Simulation summary

We ran r²SCAN on RhRu₂ (R32, #155) and found that its density of states within about 0.2 eV of the Fermi level is 0.829 states/eV per atom, its Drude plasma energy (mean over directions) is 6.406 eV, its Drude plasma energy (in the basal plane) is 6.236 eV, its Drude plasma energy (along c) is 6.735 eV, its resistivity times mean free path, ρλ (mean over directions) is 6.871 10⁻¹⁶ Ω m² and its resistivity times mean free path, ρλ (in the basal plane) is 7.441 10⁻¹⁶ Ω m².
When Si2Se3S (Fmm2) is calculated with HISS (remark: doubtful: it relaxed to a cell whose proportions differ from the given one's by over 8%), the density of states within about 0.2 eV of the Fermi level is 0.057 states/eV per atom.
We ran HSEsol on AlSc₂Si₂ (P4/mbm, #127) (remark: doubtful) and found that its density of states within about 0.2 eV of the Fermi level is 0.249 states/eV per atom.
When SSe₂Sn₃Te₃ (P1, #1) is calculated with HISS, the density of states within about 0.2 eV of the Fermi level is 0.321 states/eV per atom.
We ran HSE06 on GeInLa₂ (Amm2, #38) and found that its density of states within about 0.2 eV of the Fermi level is 0.802 states/eV per atom and its mean Fermi velocity is 2.799 10⁵ m/s.
When Ge₃Sn (R3m, #160) is calculated with r²SCAN, the density of states within about 0.2 eV of the Fermi level is 0.037 states/eV per atom.
When GaGeSi₂ (R3m, #160) is calculated with HSE06, the density of states within about 0.2 eV of the Fermi level is 0.331 states/eV per atom and the mean Fermi velocity is 11.43 10⁵ m/s.
We ran r2SCAN+rVV10 on Cd₄S₂SeTe (I-4m2, #119) (under an applied pressure of 1.5 GPa) and found that its density of states within about 0.2 eV of the Fermi level is 0.115 states/eV per atom.